Compound & Symmetry & Case & Method & Remark & Result \\
\hline
AgSrO$_{2}$ & No. 123 & copper-for-silver substitution, substitution level 1/8 & HSE & doubtful: the cell isn't fully relaxed & DOS within ~0.4 eV of E$_{F}$ 0.083 states/eV per atom \\
HoRu2Si2 & I4/mmm & (100) surface, 4.1 Å film & GGA-PBEsol & - & highest spin moment of any atom 3.560 Bohr magnetons \\
AlYSi & No. 109 & (1 1 0) surface, 5.7 Å thick film & HSEsol & doubtful: it includes the strain energy of another functional's geometry & surface energy γ 1.29 J/m2 \\
In$_{2}$IrSr & No. 63 & potassium-for-strontium substitution, substitution level 1/8 & PET-MAD-S 1.6 (machine-learned potential) & - & energy of substitution 1.60 eV \\
CrFeSb4 & P2/m & - & PET-OMat-S (machine-learned potential) & - & volume per atom 21.5 Å³ per atom \\
PtSc$_{6}$Se$_{2}$ & No. 189 & (10$\bar{1}$0) surface, 19.4 Å thick film & optB88-vdW & doubtful: it includes the strain energy of another functional's geometry & surface energy γ 0.86 J/m2 \\
Ni$_{15}$CoMn$_{4}$ & No. 123 & copper-for-manganese substitution (site 1 of 2), 25% Cu substitution & r2SCAN+rVV10 & - & DOS within ~0.4 eV of E$_{F}$ 0.765 states/eV per atom; spin polarization near E$_{F}$ -53.29 %; net spin magnetic moment per cell 22.79 Bohr magnetons; highest spin moment of any atom 3.633 Bohr magnetons \\
Co$_{2}$La$_{2}$Ge$_{2}$N & No. 12 & (0 1 0) surface, 9.8 Å thick film & r²SCAN & - & workfunction 3.62 eV \\
Ni$_{5}$Ti$_{3}$ & No. 38 & - & MACE-MPA-0 (machine-learned potential) & - & volume per atom 12.6 Å³ per atom \\
AlCuCoIr & - & film, in (110) orientation,, roughly 8 Å in thickness, outermost Al sites occupied by Ga & HSE03 & - & calculated E$_{g}$ 0.00 eV \\
L12 CuPd$_{3}$ & - & (1 1 1) surface, 11.0 Å thick film & r²SCAN & - & workfunction 5.12 eV \\
Nb$_{4}$Ta$_{2}$Si$_{5}$ & No. 15 & - & r²SCAN & - & DOS within ~0.4 eV of E$_{F}$ 0.470 states/eV per atom \\